* triclinic C14H18Cl2N6O6 (space group P-1, No. 2): r2SCAN+rVV10 electrons per atom (filled shells, N 2p) 3.9, band centre from the valence band top (filled shells, N 2p) -4.69 eV, electrons per atom (filled shells, Cl 3p) 5.1, band centre from the valence band top (filled shells, Cl 3p) -3.57 eV